Simulation summary

Hg2SeTe [P3m1], (11-20) surface, 4.4 Å film by LDA => ionisation energy 5.43 eV
(110) chalcopyrite-type LiPN$_2$ surface, slab thickness = 6.4 Å by HSE06@PBE => ionisation energy 6.90 eV
alpha-dibismuth triselenide, two-dimensional crystal, N = 2 layers by PBE+D3(BJ) => ionisation energy 5.58 eV
(010) ZnSnPAs surface [Cc], slab thickness = 8.2 Å by HSE03 => ionisation energy 5.34 eV
Y2Sc3N5 [Immm], (010) surface, 4.7 Å film by r2SCAN => ionisation energy 3.14 eV
silicon(IV) oxide (SiO$_2$) [Cc], (010)-oriented surface, slab thickness = 4.4 Å by HSE06@PBE => ionisation energy 9.66 eV; vs expt.: SiO2 (amorphous): ionisation energy = 9.4 eV
(010) In$_2$GaP$_2$As surface [Imm2], slab thickness = 12.3 Å by PBEsol => ionisation energy 4.97 eV
(11-20) In$_3$Al$_2$P$_2$As$_3$ surface [R3m], slab thickness = 6.2 Å by PBEsol => ionisation energy 5.26 eV
(010) Ba$_2$LaNbO$_6$ surface [C2/m], slab thickness = 6.1 Å by PBE => ionisation energy 4.33 eV
(100) GeSiN$_2$O surface [P2$_1$], slab thickness = 9.6 Å by HSEsol => ionisation energy 7.72 eV
Bi3SbTe6, neutral Te vacancy (site 1 of 6) in a sheet, 20-atom cell by HSE06 => ionisation energy 5.16 eV
(010) MgZn$_2$O$_3$ surface [Imm2], slab thickness = 9.7 Å by PBEsol => ionisation energy 6.20 eV
(100) t-zirconium(IV) oxide surface, slab thickness = 7.2 Å by PBE => ionisation energy 6.02 eV
SnGeSeTe [Pmc2$_1$], two-dimensional crystal, N = 2 layers by HSE06@PBE (remark: doubtful) => ionisation energy 4.50 eV
(100) Sr$_2$HfZrO$_6$ surface [I4/m], slab thickness = 11.6 Å by PBE => ionisation energy 5.95 eV
(100) Cd$_2$SSe surface [Pmn2$_1$], slab thickness = 6.3 Å by r2SCAN => ionisation energy 5.99 eV